First-principles data

Q: What does CCSD(T)//ωB97X-D3(BJ) give for the gas-phase dissociative electron attachment e⁻ + SnMeI → SnMe⁻ + I (remark: not checked against measurements)?
A: The thermodynamic threshold energy at 0 K is 1.82 eV.

Task: estimate the r2SCAN-D4//ωB97X-D3(BJ) result for the gas-phase dissociative electron attachment e⁻ + SnMeEt → SnEt + CH3⁻ (remark: not checked against measurements).
Answer: thermodynamic threshold energy at 0 K 2.30 eV

Task: estimate the CCSD(T)//ωB97X-D3(BJ) result for the electron-induced loss of a singly charged fluorine cation from gas-phase MoFCl₃ leaving neutral MoCl₃ and 2 free electrons (remark: not checked against measurements).
Answer: thermodynamic threshold energy at 0 K 21.91 eV

Q: What does r2SCAN-D4//ωB97X-D3(BJ) give for the gas-phase ion-pair dissociation e⁻ + BFBr → BBr⁺ + F⁻ + e⁻ (remark: not checked against measurements)?
A: The thermodynamic threshold energy at 0 K is 11.87 eV.

Q: What does B2GP-PLYP-D3(BJ)//ωB97X-D3(BJ) give for the gas-phase dissociative ionization e⁻ + CH2NMe2 → NMe2 + CH2⁺ + 2 e⁻ (parent molecule: dimethylaminomethyl radical) (remark: not checked against measurements)?
A: The thermodynamic threshold energy at 0 K is 14.33 eV.

Task: estimate the ωB97M-V//ωB97X-D3(BJ) result for the gas-phase dissociative ionization e⁻ + GaMe2(CH2Ph) → GaMe2⁺ + CH2Ph + 2 e⁻ (remark: not checked against measurements).
Answer: thermodynamic threshold energy at 0 K 8.62 eV

Q: What does ωB97M-V//ωB97X-D3(BJ) give for the gas-phase dissociative ionization e⁻ + CoCl2(OMe2) → CoCl2 + Me2O⁺ + 2 e⁻ (remark: not checked against measurements)?
A: The thermodynamic threshold energy at 0 K is 10.61 eV.

Task: estimate the r2SCAN-D4//ωB97X-D3(BJ) result for ReCl⁺ formation from gas-phase ReOCl (e⁻ + ReOCl → ReCl⁺ + O + 2e⁻) (remark: not checked against measurements; includes a large, rough spin-orbit shift).
Answer: thermodynamic threshold energy at 0 K 14.79 eV

Task: estimate the ωB97M-V//ωB97X-D3(BJ) result for the gas-phase dissociative ionization e⁻ + SnEt2Cl → SnEt2 + Cl⁺ + 2 e⁻ (remark: not checked against measurements).
Answer: thermodynamic threshold energy at 0 K 16.08 eV

Q: What does B2GP-PLYP-D3(BJ)//ωB97X-D3(BJ) give for the gas-phase dissociative ionization e⁻ + iPr-amd → (CH3)2CHNC(CH3)NC(CH3)2⁺ + H + 2 e⁻ (parent molecule: the neutral radical of the N,N'-diisopropylacetamidinato ligand) (remark: not checked against measurements)?
A: The thermodynamic threshold energy at 0 K is 9.00 eV.

Q: What does B2GP-PLYP-D3(BJ)//ωB97X-D3(BJ) give for the gas-phase dissociative ionization e⁻ + NiCl2(SMe2) → NiCl2⁺ + Me2S + 2 e⁻ (remark: not checked against measurements; a ground state's spin is unsure)?
A: The thermodynamic threshold energy at 0 K is 12.60 eV.

Q: What does PBE0-D3(BJ)//ωB97X-D3(BJ) give for the gas-phase dissociative ionization e⁻ + PhNHMe → C6H6N (SMILES [NH]c1ccccc1) + CH3⁺ + 2 e⁻ (parent molecule: N-methylaniline)?
A: The thermodynamic threshold energy at 0 K is 13.04 eV.